First-principles data

Formula & Symmetry & Case & Method & Theoretical band-gap energy [eV] \\
\hline
triclinic GaSe$_{3}$ & P$\bar{1}$, triclinic & - & HSE06 hybrid DFT & 2.38 \\
orthorhombic Mg$_{2}$NbN$_{3}$ & Cmcm, orthorhombic & non-spin-polarized & r2SCAN meta-GGA & 1.96 \\
orthorhombic ordered Hf$_{0.5}$Zr$_{0.5}$O$_{2}$ & Pmma, orthorhombic & - & G0W0 with spin-orbit coupling & 6.38 \\
monoclinic Li$_{2}$ThWN$_{4}$ & Pc, monoclinic & - & DD-r2SCANH with spin-orbit coupling & 3.79 \\
tetragonal NaInAs$_{2}$ & P$\bar{4}$2$_{1}$m, tetragonal & - & HSE06 hybrid DFT & 0.91 \\
orthorhombic YWB$_{4}$ & Cmmm, orthorhombic & - & HSE06 hybrid DFT & 0.00 \\
monoclinic Hg$_{2}$GaSCl$_{2}$ & C2/m, monoclinic & - & HSEsol & 2.48 \\
tetragonal ReRu$_{2}$GaGe$_{4}$ & P$\bar{4}$n2, tetragonal & - & HSE06 hybrid DFT & 1.30 \\
orthorhombic ZnMnO$_{2}$ & Pmn2$_{1}$, orthorhombic & - & r2SCAN meta-GGA & 0.38 \\
Re2SeS3 & P-1 & - & vdW-DF-cx & 0.86 \\
tetragonal SiTe$_{2}$ & I$\bar{4}$2d, tetragonal & - & HSE06 hybrid DFT & 1.80 \\
monoclinic PuNbO$_{5}$ & C2/m, monoclinic & - & r2SCAN meta-GGA & 1.43 \\
tetragonal LiCuIn$_{2}$Te$_{4}$ & I$\bar{4}$, tetragonal & - & HSE06 hybrid DFT & 1.52 \\
monoclinic GdAlNb$_{2}$O$_{6}$ & C2/m, monoclinic & - & HSE06 hybrid DFT & 2.46 \\
orthorhombic Ge$_{13}$Se$_{3}$ & Pmma, orthorhombic & - & HSE06 hybrid DFT & 0.28 \\
cubic KMn$_{7}$O$_{12}$ & Im$\bar{3}$, cubic & - & r2SCAN meta-GGA & 0.00 \\